Calculated properties

Task: estimate the transition-state theory on ωB97M-V//r2SCAN+rVV10 result for the reaction O-H* + SiCl4 → O-SiCl3* + HCl on a-SiO2 slab with 4.1 surface OH per nm² (1.45 nm² cell, gas at 10 Pa) (remark: r2SCAN+rVV10 missed its lab check on sticking probabilities; one patch of a glass that a learned potential made; the adsorbed and transition states count from slightly different forms of the surface; the slab has a lower form).
Answer: Arrhenius activation energy of the reaction from the adsorbed state at 250 °C 1.12 eV and log10 of the forward rate constant from the adsorbed state (s⁻¹) at 250 °C 0.4

Q: What does transition-state theory on optB88-vdW//r2SCAN+rVV10 give for the reaction Ru(cymene)(chd) → Ru(cymene)* + chd* (Ru(cymene)(chd) = (1,3-cyclohexadiene)(p-cymene)ruthenium) at a full inhibitor layer of (dimethylamino)trimethylsilane (bound by SiMe3(NMe2) → SiC5H14N* + ½ H2; 1.9 per nm²), less one molecule per cell, on clean ruthenium (0001) surface (1.57 nm² cell, gas at 10 Pa) (remark: not checked against measurements; a spectator ligand has slipped on or left its metal; an unconfirmed saddle; with estimated vibrations)?
A: The Arrhenius activation energy of the reaction from the adsorbed state at 250 °C is 1.15 eV, the log10 of the forward rate constant from the adsorbed state (s⁻¹) at 250 °C is 2.0, the log10 of the back-reaction rate constant in s⁻¹ at 250 °C is 4.5 and the lg(rf / s⁻¹) per site, reverse reaction excluded, T = 250 °C is 2.0.

Task: estimate the transition-state theory on rev-vdW-DF2//r2SCAN+rVV10 result for the reaction N-H* + Ru(EtCp)(dmpd) → N-Ru(EtCp)* + Hdmpd (Ru(EtCp)(dmpd) = (2,4-dimethylpentadienyl)(ethylcyclopentadienyl)ruthenium) at a full inhibitor layer of acetylacetone (enol) (bound by Hacac + NH2* → C5H7O2* + NH3; 3.4 per nm²) on amorphous Si3N4 with 4.3 NH2 and 4.3 NH per 100 Å² of surface (1.16 nm² cell, gas at 10 Pa) (remark: not checked against measurements; from a constrained structure, not a true saddle; its edge-sharing tetrahedra may be unusually reactive; one patch of a glass that a learned potential made; other bonds change too; the slab has a lower form; with estimated vibrations).
Answer: Arrhenius activation energy of the reaction from the adsorbed state at 250 °C 6.04 eV, log10 of the forward rate constant from the adsorbed state (s⁻¹) at 250 °C -43.9 and log10 of the reaction probability per impingement at T = 250 °C -57.6

Q: What does transition-state theory on rev-vdW-DF2//r2SCAN+rVV10 give for the reaction ZrCp(NMe2)3 → C11H22N3Zr* + H* (by C-H scission; ZrCp(NMe2)3 = (cyclopentadienyl)tris(dimethylamido)zirconium) at a full inhibitor layer of aniline (bound by aniline → C6H6N* + ½ H2; 2.0 per nm²), less one molecule per cell, on bare W(110) (1.48 nm² cell, gas at 10 Pa) (remark: not checked against measurements; with estimated vibrations)?
A: The Arrhenius activation energy of the reaction from the adsorbed state at 250 °C is 0.26 eV, the log10 of the forward rate constant from the adsorbed state (s⁻¹) at 250 °C is 10.6, the log10 of the back-reaction rate constant in s⁻¹ at 250 °C is 1.8 and the log10 of the reaction probability per impingement at T = 250 °C is -0.9.

Task: estimate the transition-state theory on ωB97M-V//r2SCAN+rVV10 result for the reaction O-H* + Mo(NtBu)2(NMe2)2 → O-Mo(NtBu)2(NMe2)* + HNMe2 (Mo(NtBu)2(NMe2)2 = bis(tert-butylimido)bis(dimethylamido)molybdenum) at a full inhibitor layer of acetylacetone (enol) (bound by Hacac + OH* → C5H7O2* + H2O; 3.6 per nm²), less one molecule per cell, on amorphous Al2O3 with 7.2 OH per nm² (1.11 nm² cell, gas at 10 Pa) (remark: not checked against measurements; a lower path may exist; crowded by its periodic images; one patch of a glass that a learned potential made; the slab has a lower form; with estimated vibrations).
Answer: Arrhenius activation energy of the reaction from the adsorbed state at 250 °C 1.98 eV and log10 of the forward rate constant from the adsorbed state (s⁻¹) at 250 °C -10.7

Q: What does transition-state theory on rev-vdW-DF2//r2SCAN+rVV10 give for the reaction O-H* + Ru(EtCp)(NC4H4) → O-Ru(EtCp)* + pyrrole (Ru(EtCp)(NC4H4) = (ethylcyclopentadienyl)(pyrrolyl)ruthenium) on H/O/TiN(111) with a full O layer on the next-layer N sites and an H:O ratio of 1:3, H sitting on O (0.93 nm² cell, gas at 10 Pa) (remark: this method missed its lab check on sticking probabilities; a higher saddle may lie on the way; an unconfirmed saddle)?
A: The Arrhenius activation energy of the reaction from the adsorbed state at 250 °C is 1.64 eV, the log10 of the forward rate constant from the adsorbed state (s⁻¹) at 250 °C is -2.2 and the log10 of the reaction probability per impingement at T = 250 °C is -9.7.

Q: What does transition-state theory on ωB97M-V//r2SCAN+rVV10 give for the reaction Hf(NEtMe)4 → Hf(NEtMe)3* + NEtMe* (Hf(NEtMe)4 = tetrakis(ethylmethylamido)hafnium) on bare amorphous HfO2 (1.19 nm² cell, gas at 10 Pa) (remark: r2SCAN+rVV10 missed its lab check on sticking probabilities; crowded by its periodic images; one patch of a glass that a learned potential made; the adsorbed molecule has a nearly broken bond)?
A: The Arrhenius activation energy of the reaction from the adsorbed state at 250 °C is 0.38 eV and the log10 of the forward rate constant from the adsorbed state (s⁻¹) at 250 °C is 8.4.

Q: What does transition-state theory on r2SCAN+rVV10 give for the reaction Mo(NMe2)4 → C8H23MoN4* + H* (by C-H scission; Mo(NMe2)4 = tetrakis(dimethylamido)molybdenum) on clean molybdenum (110) surface (1.12 nm² cell, gas at 10 Pa) (remark: this method missed its lab check on sticking probabilities; other bonds change too; the adsorbed molecule has a nearly broken bond; with estimated vibrations)?
A: The Arrhenius activation energy of the reaction from the adsorbed state at 250 °C is 0.32 eV, the log₁₀ of the Arrhenius prefactor for the surface reaction starting from the adsorbed state, in s⁻¹, at 250 °C is 13.0 and the log10 of the forward rate constant from the adsorbed state (s⁻¹) at 250 °C is 9.9.